DFT results

| Crystal | System | Theory | Remark | Result |
|---|---|---|---|---|
| amorphous InGaZnO4 of low density (5.53 g/cm³) | Zn atom (bonded to 4 O; 3.36 Å from the defect) at an O vacancy (charge +2; the missing O was bonded to 1 In and 2 Ga; nearest metals In at 2.1 Å, Ga at 2.6 Å, Ga at 2.6 Å, In at 3.3 Å and Zn at 3.4 Å) | HSE06 on r²SCAN geometries | such values missed their lab check; a learned potential made the glass | QCC C_Q for Zn-67 21.4 MHz |
| gas-phase reaction LaCp2(NiPr2) → LaCp2 + NiPr2 | - | CCSD(T)//PBE0-D3(BJ) | not checked against measurements; a large T1 diagnostic | bond dissociation enthalpy, ΔH_298 360.4 kJ mol⁻¹ |
| gaseous ReO3(NH2) | name: amidotrioxorhenium | B2GP-PLYP-D3(BJ)//ωB97X-D3(BJ) | not checked against measurements; spin-contaminated | first vertical ionization energy 11.26 eV |
| O-precovered Ru(0001) (0.25 ML, hcp sites, 2×2) | Cl atom (in Cl2Si; bonded to Si, and to Ru of the surface) of reacted SiCl4 (split into Cl2Si (on O and Ru) and 2 × Cl (on Ru)), surface coverage 0.99 nm⁻² | RPBE ΔSCF on r²SCAN+rVV10 geometries | not checked against measurements; other products may be lower | ΔBE(Cl 2p3/2) vs. Cl bonded to Si in SiCl4(g) (adsorbate-free surface work function Φ added) -2.78 eV |
| AlH2Cl(ads) → AlHCl(ads) + H(ads) on Al-terminated Al3Ta(110) | - | rev-vdW-DF2 | this method puts whole depositions too far uphill | ΔE_r (each adsorbed species calculated separately) 0.70 eV |
| bixbyite indium oxide | Se_O defect, zero net charge | PBEsol (partly with r²SCAN force constants) + T-matrix and Boltzmann transport | the same calculation in r2SCAN missed its lab check | defect density threshold for 10% suppression of κ_ph at T = 300 K 3.4e+19 cm^-3; defect density threshold for 50% suppression of κ_ph at T = 300 K 8e+20 cm^-3 |
| the gas-phase reaction GaH2(NHtBu) → GaH2(NH2) + Me2C=CH2 | - | transition-state theory on r²SCAN-D4//PBE0-D3(BJ) | not checked against measurements | log10 of the high-pressure-limit unimolecular rate constant k∞ in s⁻¹ at 200 °C -18.5; log10 of the high-pressure-limit unimolecular rate constant k∞ in s⁻¹ at 300 °C -12.8; log10 of the high-pressure-limit unimolecular rate constant k∞ in s⁻¹ at 400 °C -8.9 |
| (100)-oriented Si slab with a 2×1 reconstruction and every dimer atom singly terminated by Cl | one impact of a neutral 50 eV Ar atom, incident along the normal, on a line that passes 0.51 Å from Cl 1.9 Å above the top and 0.27 Å from Si at the top, slab at 0 K, at the moment of the greatest force on the projectile | r²SCAN molecular dynamics | one trajectory, not a mean | net force on the projectile 61.8 eV/Å; d(projectile–nearest Cl) 1.40 angstrom; projectile position along the inward surface normal, with the highest host atom as zero -2.99 angstrom; projectile KE 19.02 eV |